{"compound": "Hf4InAl", "space_group": "P-6m2", "method": "HSE12", "min. optical phonon freq. at Γ (imag. as negative) [cm⁻¹]": 66.12}
{"compound": "orthorhombic LaNi₄Zn", "space_group": "No. 65", "system": "keeping the LaPd₄Zn lattice", "method": "MACE-MPA-0 (machine-learned potential)", "min. optical phonon freq. at Γ (imag. as negative) [cm⁻¹]": -43.23}
{"compound": "Ti5S4", "space_group": "I4/m", "method": "r2SCAN", "min. optical phonon freq. at Γ (imag. as negative) [cm⁻¹]": 134.7}
{"compound": "monoclinic Ta₂Se₃", "space_group": "No. 11", "system": "-3% biaxial strain in (010), no Poisson relaxation", "method": "r2SCAN", "min. optical phonon freq. at Γ (imag. as negative) [cm⁻¹]": 79.05}
{"compound": "monoclinic MgCd₂ZnSO₃", "space_group": "No. 6", "method": "PBEsol", "min. optical phonon freq. at Γ (imag. as negative) [cm⁻¹]": 60.30}
{"compound": "tetragonal Zn₄S₃Se", "space_group": "No. 115", "system": "at a pressure of 4 GPa", "method": "CHGNet 0.3.0 (machine-learned potential)", "min. optical phonon freq. at Γ (imag. as negative) [cm⁻¹]": 57.48}
{"compound": "tetragonal Mg₄SSe₂Te", "space_group": "No. 115", "system": "-0.8% [110] uniaxial strain", "method": "PBEsol", "min. optical phonon freq. at Γ (imag. as negative) [cm⁻¹]": 46.57, "average electronic part of the relative permittivity": 4.919, "static refractive index n(0) averaged over directions": 2.218}
{"compound": "rhombohedral PbZn₄Se₃Te₂", "space_group": "No. 160", "system": "keeping the CdZn₄Se₃Te₂ lattice", "method": "PET-MAD-S 1.6 (machine-learned potential)", "min. optical phonon freq. at Γ (imag. as negative) [cm⁻¹]": -31.39}
{"compound": "antiperovskite Sr3SnO", "space_group": "Pm-3m", "system": "+1.6% uniaxial strain along [001]", "method": "AM05", "min. optical phonon freq. at Γ (imag. as negative) [cm⁻¹]": 80.55}
{"compound": "orthorhombic MgCdO₂", "space_group": "No. 59", "method": "PBEsol", "min. optical phonon freq. at Γ (imag. as negative) [cm⁻¹]": 93.37, "average electronic part of the relative permittivity": 4.825, "static refractive index n(0) averaged over directions": 2.197}
{"compound": "monoclinic Cs₃Rb₅S₄", "space_group": "No. 6", "method": "HSE06", "min. optical phonon freq. at Γ (imag. as negative) [cm⁻¹]": 27.05}
{"compound": "MgSc2N", "space_group": "R-3m", "method": "r2SCAN", "min. optical phonon freq. at Γ (imag. as negative) [cm⁻¹]": 113.8, "phonon-limited basal-plane resistivity at room temperature [μΩ cm]": 27.81, "e-ph resistivity at room temperature (I ∥ c) [μΩ cm]": 77.24, "electron-phonon mass enhancement parameter λ": 0.328, "conduction-electron mean free path at room temperature [nm]": 5.888}